Computed values

| compound | symmetry | method | result | experimental value |
|---|---|---|---|---|
| Li2ThN2 | P-3m1 | r2SCAN+rVV10 | density 7.05 g/cm³; energy above competing phases -110 meV/atom; cohesive energy 5.08 eV/atom | Li2ThN2 (P-3): density 6.98 g/cm³ (X-ray density) |
| Ni2CoFeP2 | P21/m, no. 11 | r²SCAN | density 7.51 g/cm³; cohesive energy 4.67 eV/atom; states at Fermi level 0.372 per eV per atom | - |
| ScZrCH | P3m1 | BEEF-vdW | density 4.66 g/cm³; states at Fermi level 0.51 per eV per atom | - |
| RhV | Cmmm, no. 65 | r²SCAN | density 9.51 g/cm³; energy above competing phases -43 meV/atom; cohesive energy 5.50 eV/atom; states at Fermi level 0.46 per eV per atom | - |